Fe-Pt-Pd compound Fe5Pt4Pd (P4/mmm); LDA; total magnetic moment per atom: 1.65 μ_B/atom
Ir-Rh compound IrRh7 (Fm-3m), V_Rh[0] (next to 2 Ir and 10 Rh), 32-atom cell, Rh-rich; r2SCAN; formation energy: 1.88 eV
MgPb4Se5 (C2/m); HSE06; lattice parameter a: 7.376 Å; b lattice parameter: 4.258 Å; cell length c: 17.73 Å
Hf4IrAs (P4/mcc); r2SCAN; mean atomic volume: 19.5 Å³ per atom
MgHgTe2 (magnesium mercury telluride) (I-42d), (110) surface, 11.4 Å film; r2SCAN; valence band maximum below the vacuum level: 5.59 eV
PdCuBr6 (palladium copper bromide) (C2/m), two-dimensional (2D) nanosheet, 1 layer; HSE06+D3(BJ); valence band maximum below the vacuum level: 7.10 eV
NbMg4SbAs6 (Cm); PBEsol (remark: doubtful: the cell and its end members may not have kept one structure); alloy formation enthalpy from the Cmc21 parent compounds Mg2SbAs3 and Mg2NbAs3: 56.50 meV atom⁻¹
InGa7P5As3 (Cm), neutral P vacancy (site 5 of 5), 32-atom cell; r2SCAN; average displacement of first-nearest-neighbor atoms away from the defect site: -0.120 Å; maximum host-atom displacement Δr_max: 0.478 Å
MgY3N (magnesium yttrium nitride), (10-10)-oriented slab, about 8 Å thick ({211} on the underlying cubic axes); r2SCAN; calculated E_g: 0.00 eV
Ca3Mn2O7 (Cmc21), Cl substituting for O (site 3 of 4), 1 in 28; PBEsol (remark: not the ground state; doubtful: the moment doesn't fit the electron count, so bands are partly filled on this k-mesh); net magnetic moment of the simulation cell (spin only): 24.56 μ_B; maximum spin magnetic moment on a single atom: 2.611 μ_B
RuRhAlSi (ruthenium rhodium aluminum silicide) (F-43m), V_Al[0], 32-atom cell, from the pure elements; r2SCAN (remark: doubtful); formation energy: 0.62 eV
Ti-Ni-Cu compound TiNi2Cu (Pmmn), (100) surface, 6.3 Å film; AM05; work function Φ: 4.40 eV
TiNb4WC4 (titanium niobium tungsten carbide) (P-1), Sc_Ti, 1 in 4; r2SCAN; lattice parameter a: 3.137 Å; b lattice parameter: 5.434 Å; cell length c: 7.611 Å; mean dopant-site bond length (CN = 6): 2.256 Å; relative change in volume per atom: 0.760 %
La-Cu-Zn compound La3Cu2Zn7 (C2/m), (100) surface, 8.8 Å film; PBEsol; surface energy: 1.07 J/m2
NaCl-type RaO, La_Ra, 1 in 16; r2SCAN; lattice parameter a: 5.688 Å; mean dopant-site bond length (CN = 6): 2.531 Å; relative change in volume per atom: -2.263 %
NaLaSn2O6 (sodium lanthanum tin oxide) (P4/mmm); r2SCAN; lattice parameter a: 4.025 Å; cell length c: 8.161 Å; calculated density: 6.220 g cm⁻³; average nearest-neighbour interatomic distance: 2.175 Å; mean nearest-neighbour (NN) distance of sodium for a coordination number of 12: 2.974 Å
SrPb2Te3 (P-3m1), (11-20) surface, 6.9 Å film; sX-LDA (remark: doubtful: it includes the strain energy of another functional's geometry); surface energy: 0.62 J/m2
TiTa5 (P21/m), (010) surface, 9.2 Å film; HISS; electronic DOS in a window of about ±0.2 eV centered on the Fermi energy: 1.011 states/eV per atom
tetragonal AgCsCl2, (001) surface, 9.7 Å film; PBEsol; surface energy: 0.08 J/m2
Ru2Mn2ScLuSi4 (C222); HSE06; E_f: -0.75 eV per atom
HfCl2Br2 (P2/c), La_Hf, 1 in 6; r2SCAN+D3(BJ); lattice parameter a: 6.298 Å; b lattice parameter: 7.775 Å; cell length c: 6.318 Å; mean dopant-site bond length (CN = 6): 2.878 Å; relative change in volume per atom: 2.106 %
ScNb2Si2 (P4/mbm), (100) surface, 17.1 Å film; PBEsol; surface energy: 2.79 J/m2
Co2ZrSi2 (I4/mmm), Mn substituting for Zr, 1 in 5; PBEsol; electronic DOS in a window of about ±0.4 eV centered on the Fermi energy: 0.556 states/eV per atom; near-E_F spin polarization: -1.48 %; net magnetic moment of the simulation cell (spin only): 3.903 μ_B; maximum spin magnetic moment on a single atom: 3.704 μ_B
YSc4 (C2/m), neutral Y-on-Sc antisite, 30-atom cell; r2SCAN; electronic DOS in a window of about ±0.4 eV centered on the Fermi energy: 1.741 states/eV per atom